Relaxed structures from a DFT study of C on Si's site near the interface of nitrided SiO2 on the polar faces of 4H-SiC

They can include metastable forms and reference structures, such as a clean host or a free molecule. Learned potentials proposed many of the starting structures, and made any amorphous part.

A periodic cell (C84H3N13O62Si121), relaxed in r2SCAN:
283
Lattice="11.0972 0 0 -0.4268 11.089 0 -0.4669 -0.38 26.8402" pbc="T T T"
C 8.022 0.74 0.404
C 2.015 2.061 0.713
C 6.332 6.521 0.73
C 3.283 7.283 0.676
C 0.202 7.925 0.663
C 10.12 2.924 0.802
C 1.204 5.05 0.845
N 8.377 8.777 0.845
N 5.4 9.566 0.826
N 4.996 1.379 0.887
N 7.091 3.628 0.94
N 2.445 10.245 0.923
N 10.55 10.959 0.874
N 4.187 4.284 0.953
N 9.249 5.819 0.986
Si 7.109 10.014 1.168
Si 1.574 0.317 1.347
Si 9.727 1.121 1.272
Si 6.689 1.91 1.263
Si 3.754 2.588 1.344
Si 5.023 7.856 1.259
Si 1.989 8.544 1.308
Si 10.046 9.278 1.264
Si 4.136 10.759 1.332
Si 0.754 3.328 1.416
Si 8.768 4.134 1.415
Si 5.836 4.782 1.413
Si 2.937 5.511 1.407
Si 8.046 7.074 1.376
Si -0.164 6.242 1.455
C 7.129 10.037 3.13
C 1.574 0.374 3.235
C 9.676 1.125 3.184
C 6.713 1.854 3.185
C 3.709 2.589 3.239
C 4.988 7.774 3.175
C 1.987 8.493 3.208
C 10.122 9.233 3.183
C 4.139 10.733 3.222
C 0.739 3.332 3.281
C 8.826 4.087 3.281
C 5.851 4.83 3.28
C 2.876 5.561 3.276
C -0.124 6.282 3.304
C 7.976 7.057 3.253
Si 6.278 0.143 3.837
Si 6.696 8.303 3.825
Si 3.706 9.007 3.841
Si 8.832 10.483 3.815
Si 3.285 0.867 3.871
Si 0.293 1.6 3.864
Si 8.401 2.348 3.858
Si 5.428 3.085 3.866
Si 2.449 3.826 3.897
Si 10.54 4.558 3.91
Si 7.551 5.329 3.902
Si 4.578 6.062 3.885
Si 1.586 6.784 3.892
Si 9.685 7.536 3.885
Si 0.716 9.734 3.854
C 6.273 0.138 5.75
C 6.691 8.285 5.743
C 8.83 10.477 5.729
C 3.286 0.872 5.768
C 0.293 1.605 5.759
C 8.406 2.349 5.759
C 5.43 3.091 5.763
C 2.443 3.832 5.782
C 10.542 4.567 5.789
C 7.552 5.325 5.784
C 4.575 6.062 5.775
C 1.582 6.789 5.783
C 9.683 7.535 5.774
C 3.705 9.004 5.752
C 0.721 9.734 5.755
Si 1.576 0.369 6.38
Si 9.682 1.108 6.373
Si 6.703 1.858 6.393
Si 3.725 2.598 6.392
Si 0.73 3.333 6.393
Si 8.826 4.082 6.389
Si 5.847 4.822 6.401
Si 2.871 5.562 6.4
Si -0.134 6.303 6.396
Si 7.972 7.051 6.398
Si 4.99 7.785 6.396
Si 2.003 8.512 6.404
Si 10.111 9.257 6.392
Si 7.123 9.999 6.382
Si 4.139 10.729 6.39
C 1.579 0.366 8.264
C 9.683 1.105 8.258
C 6.701 1.862 8.289
C 3.728 2.604 8.275
C 0.73 3.337 8.277
C 8.82 4.089 8.266
C 5.842 4.821 8.295
C 2.872 5.563 8.282
C -0.139 6.31 8.275
C 7.974 7.046 8.296
C 4.988 7.778 8.294
C 2 8.512 8.306
C 10.113 9.261 8.29
C 7.121 9.996 8.283
C 4.136 10.728 8.293
Si -0.123 -0.104 8.92
Si 7.98 0.63 8.921
Si 4.992 1.367 8.926
Si 2.029 2.081 8.875
Si 10.087 2.838 8.856
Si 7.124 3.593 8.924
Si 4.139 4.328 8.937
Si 1.157 5.096 8.88
Si 9.261 5.806 8.921
Si 6.266 6.547 8.932
Si 3.283 7.281 8.944
Si 0.286 8.024 8.939
Si 8.405 8.774 8.926
Si 5.415 9.496 8.932
Si 2.425 10.237 8.939
C 2.038 2.072 10.74
C 10.079 2.838 10.71
C 1.158 5.11 10.746
C -0.117 -0.094 10.83
C 7.98 0.636 10.824
C 4.986 1.368 10.826
C 7.13 3.599 10.825
C 9.265 5.803 10.829
C 6.268 6.546 10.834
C 8.407 8.781 10.825
C 5.408 9.485 10.839
C 4.14 4.331 10.851
C 3.273 7.273 10.856
C 0.273 8.021 10.852
C 2.418 10.232 10.855
Si 0.725 3.338 11.149
Si 9.701 1.146 11.433
Si 6.692 1.875 11.441
Si 8.857 4.066 11.437
Si 7.983 7.051 11.435
Si 1.583 0.398 11.493
Si 3.698 2.603 11.458
Si 5.858 4.824 11.48
Si 2.838 5.544 11.487
Si -0.128 6.281 11.486
Si 4.979 7.752 11.492
Si 1.978 8.5 11.483
Si 10.11 9.284 11.47
Si 7.113 10.002 11.451
Si 4.134 10.728 11.457
C 0.726 3.334 12.875
C 9.716 1.174 13.338
C 6.676 1.886 13.316
C 7.992 7.063 13.303
C 7.104 10.012 13.343
C 3.682 2.614 13.373
C 8.892 4.054 13.363
C 5.896 4.833 13.403
C 2.816 5.508 13.431
C 4.959 7.723 13.421
C 1.96 8.493 13.372
C 10.103 9.318 13.384
C 4.131 10.715 13.351
C 1.584 0.421 13.487
C -0.135 6.261 13.451
Si 0.351 1.843 13.898
Si 8.398 2.36 13.936
Si 2.205 3.74 13.891
Si -0.382 4.389 13.905
Si 7.656 5.337 13.933
Si 3.676 8.987 13.934
Si 6.249 0.162 13.952
Si 3.326 0.889 14.004
Si 5.414 3.128 14.003
Si 9.668 7.593 13.967
Si 6.69 8.266 13.974
Si 8.797 10.557 13.952
Si 4.541 5.959 14.07
Si 1.563 6.744 14.09
Si 0.707 9.751 14.069
C 0.728 3.304 15.198
O 7.945 5.471 15.55
H 6.704 8.261 15.455
O 3.627 0.963 15.63
O 8.38 2.187 15.579
O 3.478 8.953 15.56
O 8.551 10.737 15.595
N 6.296 0.405 15.701
O 4.524 5.656 15.714
N 9.494 7.8 15.683
N 5.361 3.096 15.773
N 0.72 9.45 15.82
N 1.634 6.821 15.876
Si 7.917 0.751 16.214
Si 5.042 1.451 16.304
H 0.712 3.278 16.287
Si 2.12 8.474 16.309
Si 8.975 6.344 16.445
O 10.348 5.463 16.706
Si -0.628 8.8 16.718
Si 5.007 4.487 16.764
Si 0.605 6.271 17.178
O 6.116 5.208 17.716
O 0.024 7.694 17.729
O 7.914 0.858 17.801
O 8.212 6.799 17.769
O 2.552 8.539 17.845
O 4.879 1.47 17.92
O 3.967 3.904 17.914
O 9.802 9.707 17.885
O 1.162 5.673 18.604
Si 6.873 6.361 18.552
Si 4.013 2.539 18.809
O 5.966 7.686 18.783
O 0.242 0.676 18.909
O 2.501 2.009 19.03
Si 7.615 0.363 19.304
Si 10.004 10.468 19.299
Si 2.434 8.901 19.402
O 5.98 10.364 19.353
O 2.04 10.468 19.514
Si 1.677 0.792 19.662
Si 5.51 8.863 19.804
O 8.528 10.748 19.823
O 7.44 5.772 19.94
Si 0.665 6.389 20.016
O 3.916 8.778 20.026
O 10.125 6.212 20.096
O 1.39 7.861 20.096
O 7.464 1.696 20.204
O 4.675 2.631 20.278
O -0.397 9.875 20.687
Si 8.812 5.494 20.753
O 8.957 3.867 20.886
O 1.323 0.977 21.25
O 6.186 8.54 21.229
Si 7.954 2.693 21.395
O 1.16 5.661 21.379
Si 5.18 2.55 21.813
O 6.573 3.378 21.921
Si 0.199 10.755 21.947
O 8.582 6.107 22.219
O 7.649 10.442 22.309
O 5.575 1.069 22.371
O 8.681 1.86 22.597
Si 6.642 9.222 22.604
O 3.994 3.061 22.767
O 1.387 10.059 22.817
O 10.529 0.032 22.977
Si 1.257 5.757 22.985
Si 8.967 0.37 23.175
O 2.258 6.937 23.442
O 1.853 4.357 23.483
Si 7.729 6.563 23.49
O 7.387 8.124 23.469
O 5.413 9.813 23.462
O 6.381 5.678 23.634
O -0.139 6.004 23.749
Si 5.452 0.253 23.77
Si 3.178 3.642 24.024
O 3.888 0.261 24.133
Si 2.146 10.411 24.217
O 4.558 7.284 24.61
O 8.522 0.065 24.774
O 4.194 4.653 24.769
Si 5.28 5.844 24.796
O 8.603 6.458 24.824
Si 2.969 7.511 24.765
O 2.598 9.052 24.931
O 6.361 0.868 25.017
O 2.591 2.555 25.066
Si 10.079 5.942 25.108
O 1.549 0.129 25.157
O -0.109 2.069 25.208
O 8.172 2.172 25.427
O 9.858 4.346 25.425
C 7.669 0.853 25.542
Si 1.397 1.646 25.689
Si 9.668 2.791 25.831
O 2.528 6.688 26.1
O -0.309 7.054 26.108
O 6.108 5.882 26.176
H 0.777 4.667 26.593

A periodic cell (C84H3N13O62Si121, charge -2), relaxed in r2SCAN:
283
Lattice="11.0972 0 0 -0.4268 11.089 0 -0.4669 -0.38 26.8402" pbc="T T T"
C 3.31 7.282 0.73
C 0.223 7.939 0.744
C 2.076 2.038 0.785
C 10.138 2.933 0.773
C 6.355 6.495 0.832
C 7.964 0.597 0.868
C 1.233 5.04 0.901
N 5.017 1.343 0.988
N 7.123 3.573 1.014
N 4.218 4.256 1.032
N 8.394 8.755 0.982
N 5.415 9.531 0.955
N 2.47 10.221 0.99
N 10.588 10.924 0.995
N 9.259 5.812 1.064
Si 9.682 1.075 1.249
Si 5.046 7.839 1.345
Si 1.592 0.296 1.408
Si 6.744 1.812 1.383
Si 3.797 2.554 1.432
Si 0.773 3.302 1.449
Si 8.792 4.103 1.445
Si 2.011 8.533 1.374
Si 10.06 9.273 1.361
Si 7.124 10.013 1.367
Si 4.164 10.732 1.409
Si 5.875 4.735 1.482
Si 2.968 5.493 1.45
Si -0.149 6.231 1.5
Si 8.064 7.065 1.471
C 1.602 0.359 3.307
C 9.719 1.117 3.254
C 6.705 1.849 3.318
C 3.732 2.573 3.326
C 0.757 3.312 3.325
C 8.848 4.058 3.331
C 2.895 5.545 3.33
C 7.99 7.024 3.349
C 5.003 7.743 3.265
C 2.005 8.477 3.279
C 10.137 9.214 3.28
C 7.131 9.961 3.307
C 4.155 10.711 3.308
C 5.87 4.801 3.356
C -0.107 6.267 3.359
Si 6.296 0.119 3.925
Si 3.304 0.848 3.937
Si 0.304 1.579 3.916
Si 8.424 2.314 3.91
Si 2.463 3.807 3.941
Si 10.556 4.535 3.947
Si 4.596 6.036 3.943
Si 1.602 6.766 3.939
Si 6.709 8.262 3.935
Si 3.724 8.985 3.907
Si 0.732 9.721 3.914
Si 8.845 10.476 3.884
Si 5.446 3.065 3.955
Si 7.574 5.294 3.958
Si 9.699 7.517 3.951
C 6.281 0.118 5.838
C 3.301 0.856 5.838
C 0.315 1.591 5.824
C 8.422 2.33 5.825
C 5.435 3.079 5.849
C 2.452 3.818 5.835
C 10.556 4.549 5.838
C 7.565 5.298 5.848
C 4.584 6.041 5.839
C 1.595 6.772 5.838
C 9.695 7.515 5.843
C 6.699 8.248 5.843
C 3.718 8.984 5.823
C 0.737 9.718 5.821
C 8.846 10.462 5.806
Si 1.59 0.355 6.431
Si 9.7 1.093 6.421
Si 6.715 1.842 6.446
Si 3.733 2.585 6.445
Si 0.743 3.316 6.436
Si 8.841 4.059 6.434
Si 2.881 5.544 6.446
Si -0.121 6.283 6.44
Si 10.124 9.241 6.442
Si 7.136 9.977 6.438
Si 4.149 10.711 6.448
Si 5.858 4.804 6.457
Si 7.985 7.023 6.457
Si 4.998 7.761 6.458
Si 2.014 8.495 6.454
C 1.588 0.35 8.319
C 9.694 1.09 8.311
C 6.709 1.848 8.344
C 3.732 2.59 8.331
C 0.74 3.324 8.327
C 8.832 4.074 8.315
C 2.879 5.548 8.333
C -0.129 6.292 8.324
C 10.122 9.243 8.345
C 7.129 9.978 8.341
C 5.85 4.81 8.351
C 7.985 7.027 8.355
C 4.99 7.762 8.355
C 2.007 8.496 8.361
C 4.14 10.711 8.352
Si 2.034 2.065 8.919
Si 10.097 2.824 8.893
Si 1.165 5.081 8.922
Si -0.114 -0.12 8.961
Si 7.989 0.615 8.959
Si 4.998 1.353 8.966
Si 7.134 3.579 8.961
Si 4.144 4.314 8.977
Si 9.271 5.791 8.962
Si 6.273 6.535 8.977
Si 3.287 7.265 8.991
Si 0.293 8.006 8.981
Si 8.414 8.758 8.969
Si 5.421 9.482 8.976
Si 2.43 10.221 8.986
C 10.086 2.828 10.745
C 2.039 2.058 10.784
C 1.162 5.098 10.788
C -0.111 -0.11 10.869
C 7.986 0.623 10.859
C 4.987 1.356 10.864
C 7.136 3.589 10.857
C 4.141 4.32 10.89
C 9.27 5.794 10.867
C 6.271 6.539 10.875
C 3.274 7.262 10.904
C 0.277 8.006 10.895
C 8.411 8.77 10.867
C 5.409 9.477 10.879
C 2.419 10.218 10.903
Si 0.729 3.326 11.184
Si 1.584 0.384 11.533
Si 9.708 1.135 11.453
Si 6.695 1.863 11.458
Si 3.698 2.591 11.489
Si 8.864 4.058 11.457
Si 5.862 4.814 11.499
Si 2.839 5.532 11.524
Si -0.124 6.268 11.524
Si 7.986 7.04 11.467
Si 4.981 7.748 11.524
Si 1.978 8.487 11.527
Si 10.115 9.269 11.502
Si 7.114 9.992 11.48
Si 4.134 10.717 11.493
C 0.728 3.325 12.909
C 9.722 1.166 13.345
C 6.676 1.879 13.323
C 7.989 7.054 13.333
C 3.679 2.605 13.396
C 8.897 4.05 13.37
C 5.897 4.829 13.408
C 4.958 7.728 13.447
C 1.953 8.483 13.415
C 10.102 9.303 13.409
C 7.099 10.006 13.367
C 4.126 10.707 13.386
C 1.581 0.411 13.527
C 2.816 5.501 13.466
C -0.136 6.249 13.485
Si 0.349 1.834 13.929
Si 8.402 2.359 13.918
Si 2.206 3.731 13.925
Si -0.383 4.378 13.934
Si 7.653 5.322 13.943
Si 8.8 10.547 13.947
Si 6.242 0.16 13.971
Si 3.324 0.884 14.035
Si 5.417 3.125 14
Si 9.664 7.58 13.996
Si 6.69 8.262 14.002
Si 3.667 8.982 13.974
Si 4.549 5.97 14.065
Si 1.557 6.732 14.132
Si 0.696 9.742 14.111
C 0.722 3.292 15.231
H 6.701 8.26 15.483
O 8.395 2.204 15.551
O 7.943 5.429 15.556
O 3.451 8.955 15.597
O 8.56 10.734 15.577
N 6.293 0.427 15.715
O 3.63 0.971 15.657
O 4.573 5.721 15.702
N 9.475 7.777 15.706
N 5.376 3.113 15.751
N 1.613 6.81 15.913
N 0.685 9.44 15.86
Si 7.934 0.764 16.164
Si 5.042 1.488 16.32
H 0.706 3.266 16.32
Si 2.089 8.464 16.343
Si 8.962 6.312 16.456
Si 4.957 4.499 16.716
O 10.339 5.45 16.738
Si 10.418 8.793 16.759
Si 0.586 6.271 17.23
O 8.011 0.883 17.721
O 3.724 3.959 17.658
O 6.054 5.098 17.763
O 8.152 6.74 17.75
O -0.01 7.695 17.761
O 4.826 1.609 17.924
O 2.517 8.494 17.872
O 9.669 9.66 17.901
Si 6.768 6.362 18.49
O 5.785 7.654 18.465
Si 3.811 2.676 18.67
O 1.128 5.68 18.659
O 0.158 0.634 18.825
O 2.378 1.973 18.883
O 5.902 10.346 19.027
Si 7.501 0.378 19.152
Si 9.874 10.483 19.297
Si 2.413 8.903 19.425
Si 5.487 8.846 19.54
O 1.993 10.459 19.47
Si 1.587 0.765 19.599
O 8.822 -0.256 19.803
O 7.131 1.756 19.884
O 7.315 5.999 19.957
O 3.931 8.782 19.974
O 4.346 3.167 20.095
O 10.086 6.249 20.12
Si 0.634 6.4 20.079
O 1.381 7.864 20.14
O 8.714 3.928 20.483
O -0.497 9.899 20.645
Si 8.707 5.543 20.667
O 6.459 8.488 20.762
Si 7.733 2.746 21.035
O 1.241 1.003 21.163
O 1.152 5.663 21.43
Si 4.918 2.688 21.535
O 4.927 1.068 21.561
O 6.385 3.366 21.69
Si 0.428 -0.23 21.931
O 8.614 1.867 22.013
O 8.547 5.927 22.22
Si 6.582 9.092 22.251
O 7.74 10.18 22.303
O 5.127 9.717 22.576
O 3.975 3.191 22.735
O 10.286 0.225 22.789
O 1.194 10.138 22.808
Si 5.331 0.21 22.912
Si 8.534 0.537 22.956
Si 1.315 5.784 23.039
O 7.01 7.911 23.22
O 6.713 0.8 23.444
Si 7.689 6.49 23.454
O 2.406 6.899 23.452
O 1.834 4.369 23.603
O 3.942 0.224 23.77
O 6.457 5.499 23.794
O -0.064 6.186 23.762
Si 3.225 3.687 24.062
Si 2.169 10.466 24.076
C 8.888 0.983 24.719
O 8.663 6.68 24.718
O 4.651 7.309 24.693
O 4.185 4.724 24.834
Si 3.055 7.562 24.777
O 2.647 9.103 24.796
O 8.735 2.343 24.896
Si 5.331 5.843 24.891
O 1.715 0.21 25.149
O 2.845 2.549 25.134
Si 10.124 6.148 25.101
O 0.237 2.406 25.282
O 9.968 4.585 25.516
O 9.335 0.285 25.598
Si 1.608 1.698 25.753
Si 9.921 2.992 25.816
O 2.555 6.798 26.136
O -0.3 7.205 26.156
O 6.149 5.872 26.277
H 0.805 4.687 26.651

A periodic cell (C84H3N13O62Si121, charge -2), relaxed in r2SCAN:
283
Lattice="11.0972 0 0 -0.4268 11.089 0 -0.4669 -0.38 26.8402" pbc="T T T"
C 10.093 2.816 0.659
C 3.291 7.246 0.714
C 0.194 7.864 0.708
C 7.963 0.545 0.811
C 2.079 2.007 0.771
C 6.333 6.459 0.795
C 1.199 4.987 0.857
N 8.373 8.707 0.946
N 5.398 9.488 0.936
N 10.554 10.888 0.914
N 5.005 1.299 0.971
N 7.099 3.523 1.026
N 4.202 4.215 1.011
N 9.246 5.752 1.014
N 2.449 10.174 0.966
Si 9.654 1.025 1.275
Si 5.026 7.798 1.331
Si 10.04 9.221 1.311
Si 7.107 9.964 1.339
Si 1.578 0.26 1.362
Si 6.731 1.759 1.364
Si 3.788 2.515 1.423
Si 0.733 3.245 1.372
Si 8.788 4.034 1.379
Si 2.94 5.448 1.412
Si 8.05 7.01 1.429
Si 1.986 8.485 1.351
Si 4.145 10.689 1.387
Si 5.855 4.698 1.462
Si -0.169 6.176 1.475
C 9.704 1.071 3.243
C 4.987 7.705 3.248
C 10.125 9.177 3.24
C 1.581 0.321 3.271
C 6.694 1.801 3.298
C 3.721 2.536 3.311
C 0.73 3.269 3.273
C 8.844 4.01 3.285
C 5.856 4.767 3.334
C 2.875 5.507 3.297
C -0.124 6.222 3.336
C 7.979 6.983 3.312
C 1.985 8.439 3.258
C 7.117 9.922 3.281
C 4.138 10.671 3.288
Si 6.28 0.077 3.909
Si 3.287 0.81 3.913
Si 0.294 1.544 3.891
Si 8.411 2.279 3.89
Si 5.435 3.027 3.934
Si 2.439 3.77 3.906
Si 10.542 4.492 3.919
Si 7.568 5.252 3.924
Si 4.577 5.998 3.921
Si 1.584 6.728 3.916
Si 9.687 7.478 3.92
Si 6.697 8.221 3.91
Si 3.706 8.948 3.889
Si 0.717 9.686 3.889
Si 8.832 10.431 3.865
C 6.271 0.086 5.822
C 3.288 0.825 5.817
C 0.306 1.563 5.801
C 8.412 2.301 5.806
C 5.427 3.049 5.829
C 2.438 3.789 5.807
C 10.546 4.518 5.815
C 7.559 5.267 5.821
C 4.572 6.01 5.819
C 1.583 6.743 5.818
C 9.686 7.487 5.817
C 6.69 8.217 5.821
C 3.707 8.954 5.806
C 0.725 9.691 5.799
C 8.837 10.431 5.787
Si 1.58 0.327 6.415
Si 9.691 1.065 6.404
Si 6.706 1.813 6.43
Si 3.721 2.558 6.424
Si 0.732 3.289 6.419
Si 8.833 4.031 6.417
Si 5.85 4.777 6.437
Si 2.869 5.515 6.427
Si -0.132 6.254 6.42
Si 7.978 6.994 6.437
Si 4.988 7.731 6.441
Si 2.003 8.467 6.437
Si 10.115 9.212 6.426
Si 7.127 9.947 6.423
Si 4.138 10.683 6.433
C 1.582 0.331 8.305
C 9.689 1.071 8.296
C 6.704 1.829 8.33
C 3.726 2.572 8.313
C 0.734 3.305 8.311
C 8.827 4.055 8.3
C 5.846 4.791 8.335
C 2.872 5.529 8.317
C -0.135 6.273 8.308
C 7.981 7.007 8.339
C 4.985 7.742 8.341
C 2.001 8.476 8.346
C 10.117 9.223 8.331
C 7.124 9.958 8.328
C 4.134 10.693 8.338
Si 7.984 0.597 8.947
Si 2.029 2.048 8.907
Si 10.092 2.806 8.882
Si 7.129 3.562 8.949
Si 1.159 5.064 8.911
Si -0.546 10.95 8.95
Si 4.992 1.336 8.954
Si 4.14 4.297 8.964
Si 9.267 5.773 8.951
Si 6.27 6.517 8.965
Si 3.281 7.247 8.979
Si 0.288 7.988 8.971
Si 8.409 8.739 8.958
Si 5.416 9.464 8.965
Si 2.425 10.203 8.975
C 10.085 2.818 10.735
C 7.984 0.615 10.85
C 2.038 2.05 10.775
C 7.136 3.581 10.847
C 1.16 5.09 10.78
C -0.111 -0.119 10.86
C 4.985 1.348 10.855
C 4.141 4.313 10.881
C 9.271 5.786 10.861
C 6.272 6.532 10.867
C 3.272 7.254 10.895
C 0.277 7.997 10.888
C 8.411 8.761 10.859
C 5.408 9.468 10.87
C 2.418 10.209 10.895
Si 0.728 3.318 11.177
Si 9.708 1.126 11.446
Si 1.585 0.377 11.526
Si 6.694 1.857 11.452
Si 3.699 2.585 11.483
Si 8.864 4.051 11.451
Si 5.863 4.808 11.494
Si 2.837 5.526 11.52
Si -0.124 6.262 11.524
Si 7.988 7.034 11.465
Si 4.98 7.741 11.517
Si 1.977 8.48 11.523
Si 10.116 9.261 11.498
Si 7.114 9.984 11.475
Si 4.135 10.71 11.487
C 0.731 3.326 12.904
C 9.724 1.164 13.339
C 6.678 1.881 13.32
C 7.996 7.057 13.335
C 3.685 2.609 13.393
C 8.9 4.051 13.367
C 5.904 4.833 13.405
C 4.959 7.729 13.441
C 1.956 8.486 13.415
C 10.108 9.306 13.408
C 7.103 10.007 13.365
C 4.131 10.708 13.383
C 1.587 0.413 13.523
C 2.817 5.504 13.467
C -0.131 6.253 13.495
Si 0.352 1.835 13.924
Si 8.406 2.36 13.912
Si 2.208 3.733 13.921
Si -0.379 4.38 13.932
Si 7.663 5.328 13.948
Si 8.804 10.548 13.949
Si 6.248 0.164 13.973
Si 3.332 0.889 14.033
Si 5.423 3.133 14.004
Si 9.671 7.59 14.01
Si 6.692 8.263 13.999
Si 3.669 8.985 13.975
Si 4.553 5.972 14.063
Si 1.567 6.743 14.146
Si 0.701 9.748 14.116
C 0.722 3.293 15.226
O 8.405 2.208 15.545
H 6.699 8.26 15.48
O 7.965 5.446 15.562
O 3.456 8.969 15.598
O 8.571 10.737 15.583
N 6.305 0.438 15.717
O 3.646 0.986 15.654
O 4.58 5.733 15.701
N 9.488 7.807 15.724
N 5.389 3.135 15.761
N 1.634 6.839 15.932
N 0.693 9.467 15.871
Si 7.947 0.773 16.172
Si 5.057 1.504 16.323
H 0.706 3.267 16.315
Si 2.103 8.501 16.376
Si 8.973 6.338 16.469
Si 4.982 4.531 16.733
O 10.352 5.48 16.758
Si 10.428 8.832 16.791
Si 0.601 6.299 17.244
O 8.036 0.909 17.728
O 3.772 3.981 17.697
O 6.051 5.189 17.778
O 8.161 6.779 17.759
O 0.023 7.729 17.773
O 4.85 1.617 17.926
O 2.552 8.594 17.903
O 9.716 9.688 17.974
Si 6.785 6.433 18.529
O 5.846 7.751 18.584
Si 3.856 2.686 18.694
O 1.146 5.723 18.676
O 0.19 0.669 18.863
O 2.411 2.012 18.902
O 5.907 10.451 19.07
Si 7.535 0.451 19.18
Si 9.901 10.537 19.372
Si 2.469 8.972 19.474
Si 1.609 0.829 19.649
O 2.023 10.521 19.566
Si 5.563 8.959 19.652
O 8.835 -0.209 19.843
O 7.221 1.844 19.906
O 7.339 6.066 19.991
O 3.987 8.855 20.049
O 4.426 3.124 20.121
O 10.101 6.355 20.125
Si 0.653 6.466 20.087
O 1.421 7.92 20.155
O 8.785 4 20.451
Si 8.745 5.609 20.673
O 6.619 8.728 20.846
O -0.508 10.045 20.782
Si 7.82 2.831 21.059
O 1.242 1.148 21.194
O 1.136 5.701 21.428
Si 5.021 2.736 21.577
O 5.144 1.129 21.7
O 6.467 3.465 21.706
Si 0.458 -0.056 22.038
O 8.69 2.009 22.09
O 8.571 5.93 22.237
Si 6.829 9.287 22.363
O 7.949 10.404 22.572
O 4.038 3.243 22.739
O 5.346 9.821 22.735
O 1.296 10.301 22.804
O 10.424 0.453 23.026
Si 1.272 5.756 23.043
Si 5.525 0.3 23.073
Si 8.68 0.837 23.244
O 7.259 8.037 23.249
O 1.826 4.329 23.532
Si 7.707 6.528 23.45
O 2.322 6.905 23.477
O 6.895 0.9 23.647
O 6.355 5.665 23.683
O -0.122 6.052 23.779
O 4.091 0.272 23.867
Si 3.233 3.728 24.039
Si 2.28 10.539 24.081
O 8.995 1.666 24.693
O 4.614 7.418 24.686
O 4.087 4.876 24.775
Si 5.275 5.949 24.839
O 8.604 6.519 24.778
Si 3.007 7.592 24.768
O 2.643 9.134 24.767
O 5.889 2.87 25.032
O 2.897 2.603 25.141
Si 10.052 5.918 25.108
O 1.833 0.226 25.189
C 6.921 3.292 25.206
O 0.311 2.373 25.259
O 9.837 4.322 25.371
Si 9.852 2.682 25.6
Si 1.678 1.717 25.747
O 2.516 6.828 26.127
O 6.095 5.883 26.226
O -0.342 7.002 26.153
H 0.749 4.63 26.605
